Calculated properties

## Ni$_3$Pd$_4$Mo (#139), at 6 GPa
DFT (PBEsol) results
cell parameter a: 3.748 angstrom
lattice constant c: 14.52 angstrom
crystallographic density D$_x$: 11.36 g/cm^3
average nearest-neighbour interatomic distance: 2.585 angstrom
avg. NN distance at the Pd site (12 neighbors): 2.623 angstrom

## ScLu$_3$Ge$_4$ (#8), -1% biaxial strain parallel to (010)
DFT (r2SCAN) results
energy difference ΔE with respect to the unstrained lattice: 2.680 meV per atom
average in-plane stress (tensile positive): -2.078 GPa

## Ti$_5$ScN$_6$ (#12)
DFT (PBEsol) results
electronic DOS in a window of about ±0.4 eV centered on the Fermi energy: 0.376 states/eV per atom

## RuZrNbN2 (R3m), -2% uniaxial strain along [0001]
DFT (PBEsol) results
cell volume per atom: 12.0 Å^3/atom

## V$_3$GeO$_8$ (#71)
DFT (r2SCAN) results
electronic DOS in a window of about ±0.4 eV centered on the Fermi energy: 0.241 states/eV per atom
spin polarization P close to the Fermi level: 99.83 %
highest spin moment of any atom: 1.089 μ_B

## Ru$_2$CaBGe$_2$ (#123)
DFT (PBEsol) results
remark: without LO-TO splitting
highest Γ-point phonon frequency: 577 cm-1

## CoIr (#221), cell parameters taken from IrAl
hybrid DFT (HSE06) results
net magnetization: 1.74 μB/atom

## CoPd$_2$Ni (#139)
DFT (r2SCAN) results
remark: doubtful: it relaxed to a cell whose proportions differ from the given one's by over 8%
bulk modulus: 183 GPa

## TaVSiC$_3$ (#156)
PET-MAD-S 1.6 (machine-learned potential) results
remark: without LO-TO splitting
highest Γ-point phonon frequency: 764 cm-1

## IrNi3Ag6Al2 (P3m1)
hybrid DFT (HSE06) results
calculated electronic band gap: 0.00 eV

## NiSi (nickel monosilicide) (#59), [100]–[001] shear strain: +1.2%
DFT (PBEsol) results
electronic DOS in a window of about ±0.2 eV centered on the Fermi energy: 0.278 states/eV per atom
mean Fermi speed: 5.911 10⁵ m/s
energy difference ΔE with respect to the unstrained lattice: 0.605 meV per atom
shear stress σ$_s$: 1.431 GPa

## Pd$_4$Pt$_2$La$_2$B (#139)
DFT (r2SCAN) results
heat of formation: -0.87 eV per atom

## ZrHf$_4$S$_9$Te (#156)
rev-vdW-DF2 results
cell volume per atom: 22.8 Å^3/atom

## paramontroseite vanadium dioxide
optB88-vdW results
calculated electronic band gap: 0.00 eV
expt.: VO2 (P21/c): band gap 0.6 eV (298 K)

## GaAlZr$_6$P (#174)
HSEsol results
cell volume per atom: 19.7 Å^3/atom

## ZnCd$_3$SeTe$_3$ (#156)
Stillinger-Weber (force field) results
bulk modulus: 48 GPa